First-principles data

crystal  system  method  remark  result
amorphous In-Ga-Zn oxide (In:Ga:Zn = 1:1:4)  Ga atom (bonded to 4 O; 3.30 Å from the defect) at an O vacancy holding one H (charge -1; as H on metal; the missing O was bonded to 1 Ga and 2 Zn; nearest metals Zn at 1.6 Å, Zn at 1.7 Å, Zn at 2.1 Å, Zn at 2.2 Å and Zn at 3.3 Å)  r2SCAN  not checked against measurements; a learned potential made the glass; it may ionize in a larger cell; metals trap two of the electrons, and in HSE06 such forms are almost never as stable as charge +1; includes a lasting rearrangement of the glass; without the cell's charged background, about 0.2 eV higher per unit of positive charge; with the core hole its sign may differ  initial-state Ga 1s core-level binding energy shift relative to the Ga average in the defect-free film -0.06 eV; initial-state Ga 1s core-level binding energy shift relative to the same atom in the defect-free structure 0.00 eV
gas-phase dissociative electron attachment e⁻ + B(SiMe3)Cl2 → BCl2 + SiMe3⁻  -  r²SCAN-D4//ωB97X-D3(BJ)  not checked against measurements  thermochemical onset at 0 K 2.83 eV
MoOI$_{4}$* → MoI$_{4}$* + O* on the Si-terminated (10-11) surface of hexagonal MoSi$_{2}$  -  r²SCAN+rVV10//rev-vdW-DF2  the same calculation in rev-vdW-DF2 missed its lab check; the saddle has no imaginary mode on a rigid slab; further bonds break past the saddle  forward activation barrier from the adsorbed reactant 0.28 eV; transition-state level on the energy profile, with the gas-phase reactant as zero -4.11 eV
*CH$_{3}$CH$_{2}$CH$_{2}$ → *CH$_{3}$CHCH$_{2}$ + *H over Co(0001)  -  harmonic transition-state theory on optB88-vdW//rev-vdW-DF2  the same calculation in rev-vdW-DF2 missed its lab check on barriers  log₁₀ of the forward rate constant k$_{f}$ (s⁻¹) at 200 °C 11.6; log₁₀ of the forward rate constant k$_{f}$ (s⁻¹) at 300 °C 11.9; log₁₀ of the forward rate constant k$_{f}$ (s⁻¹) at 400 °C 12.0; log10 of the site-normalized backward rate constant in s⁻¹ at unit coverages, 300 °C 8.3
(Nb, N) co-substituted perovskite SrHfO$_{3}$ (1 Nb on Hf sites and 1 N on O sites per 8 formula units)  lowest arrangement found, stress-free, space group P1, pseudocubic axes a ≤ b ≤ c  PBEsol on r²SCAN+rVV10 geometries  this method missed its lab check  aa component of the electronic dielectric tensor 4.60; high-frequency dielectric constant along b 4.63; optical dielectric constant along the c axis 4.77
Ru(10-11) with one Ru atom 0.3 Å below the surface replaced by Br  Br relaxes off the site  RPBE on rescaled rev-vdW-DF2 geometries  the same calculation in rev-vdW-DF2 missed its lab check on pure metals  ΔE for host + HBr(g) → host with Br replacing one Ru + ½ H$_{2}$(g) + Ru(s) -0.36 eV; E$_{segr}$ from a like site at 4.4 Å depth to this site (negative if exothermic) -5.09 eV
a-InGaZnO (In:Ga:Zn = 3:1:2)  O atom (bonded to 1 In, 2 Ga and 1 Zn; 3.12 Å from the defect) at an O vacancy holding two H (charge +2; as one H on metal and a hydroxyl; the missing O was bonded to 2 In and 1 Ga; nearest metals In at 2.1 Å, In at 2.4 Å, Ga at 2.4 Å, Ga at 3.2 Å and Zn at 3.5 Å)  r2SCAN  not checked against measurements; a learned potential made the glass; without the cell's charged background, about 0.2 eV higher per unit of positive charge; with the core hole its sign may differ  initial-state O 1s core-level binding energy shift relative to the O average in the defect-free film 0.08 eV; initial-state O 1s core-level binding energy shift relative to the same atom in the defect-free structure 0.34 eV
cleavage of adsorbed SiN(C(CH$_{3}$)(NCH$_{3}$))(CH$_{3}$) into surface-bound N,N'-dimethylacetamidinate and Si* on the (111) face of rhodium  Me-amd: N,N'-dimethylacetamidinate  harmonic transition-state theory on RPBE//rev-vdW-DF2  -  log₁₀ of the forward rate constant k$_{f}$ (s⁻¹) at 200 °C 5.3; log₁₀ of the forward rate constant k$_{f}$ (s⁻¹) at 300 °C 6.6; log₁₀ of the forward rate constant k$_{f}$ (s⁻¹) at 400 °C 7.5; log10 of the site-normalized backward rate constant in s⁻¹ at unit coverages, 300 °C 8.1
the aqueous cleavage of the Si-Si bond of SiH(GeH3)(SiH3)-SiH3 (a cluster model of SiGe) by HF  3 further explicit waters, etchant at 1 mol/L, associative path  r²SCAN-D4/SMD//B3LYP-D4  this method missed its lab check; the change with temperature is unreliable  lg(k/s⁻¹) per bond from Eyring theory at 80 °C and c(etchant) = 1 mol/L -6.5
hcp Ru(0001) / 4 atomic planes of W2N (fcc metal with ordered N in half of its octahedral holes)(001) / hcp Ru(0001) junction  listed from the bottom up, matched at 15:5:15 surface cells, strained by up to 2.4%, each crystal's close-packed rows turned from the last one's by 4° then 4°  LAK + Landauer transport  the same calculation in r2SCAN missed its lab check on sharp joins of pure metals; an idealized interface; a layer is distorted or partly rebuilt; a lower structure may exist  area-specific resistance 2.68 fΩ m²; mean probability of electron backscattering at the interface 82.0 %; area-normalised Landauer conductance, G/A 0.3057 ×10¹⁵ S/m²
SiI$_{3}$N(C(CH$_{3}$)(NCH$_{3}$))(CH$_{3}$)(a) fragmentation to SiI$_{2}$N(C(CH$_{3}$)(NCH$_{3}$))(CH$_{3}$)(a) + I(a) on (111)-oriented CoSi$_{2}$ with a terminating layer of Si  -  harmonic transition-state theory on optB88-vdW//rev-vdW-DF2  the same calculation in rev-vdW-DF2 missed its lab check on barriers; a lower, chelated state may have been missed  log₁₀ of the forward rate constant k$_{f}$ (s⁻¹) at 200 °C 10.6; log₁₀ of the forward rate constant k$_{f}$ (s⁻¹) at 300 °C 11.0; log₁₀ of the forward rate constant k$_{f}$ (s⁻¹) at 400 °C 11.3
monoclinic hafnium(IV) oxide  La$_{\mathrm{Hf}}$ defect, charge -1, no free-carrier scattering, 1e20 defects/cm³, 300 K, relaxation-time approximation  r²SCAN + T-matrix and Boltzmann transport  this method missed its lab check on dopants that give free carriers; the defect's scattering is probably a little low; the host's anharmonic force constants fit less well than usual  phonon frequency at 50% cumulative lattice thermal conductivity 2.2 THz; phonon mean free path at 50% cumulative thermal conductivity 37 nm